DFT results

Calculations on the (112̄0) facet of rhombohedral ordered In₀.₅Ga₀.₅Te [R3̄m] (4.3 Å thick layer) with GGA-PBE yield a mean distance to the nearest neighbour of 2.898 Å, a distance between the film's outermost nuclei of 2.876 Å and a shortest distance between two atoms of 2.857 Å.

Calculations on Si substituting for P (site 1 of 4) in Ga3BP4 [R3m] (25% Si) with GGA-PBE yield a lattice constant a of 3.742 Å, a lattice constant c of 37.14 Å, a mean distance from the doped site to its 4 nearest neighbours of 2.281 Å and a change in volume per atom of 1.304 %.

Calculations on CdI2-type magnesium dibromide [P3̄m1] with PBEsol+D3(BJ) yield a volume of 24.8 Å³/atom.

Calculations on the (001) facet of beta-TaNO (7.7 Å thick layer) with vdW-DF-C09 yield an electron affinity of 4.92 eV.

With DFT-LDA, we obtain for a neutral nitrogen vacancy in rhombohedral calcium nitride fluoride (Ca₂NF) [R3̄m] (supercell size: 28 atoms) a net spin moment of the cell of 1 μB and a largest spin moment on one atom of 0.154 μB.

With HSE, we obtain for a sheet of Sb₃GaSe₄Te₂ (remark: doubtful) an ionization energy of 5.47 eV.

With DFT-LDA, we obtain for a sheet of trigonal TaInPI [P3m1] (number of layers: 2) (remark: doubtful) a work function of 3.40 eV.

With r²SCAN, we obtain for a (001) film of caesium iodide (CsI) (approximately 8 Å thick, with Tl on the outermost Cs sites) an ionization energy of 6.03 eV.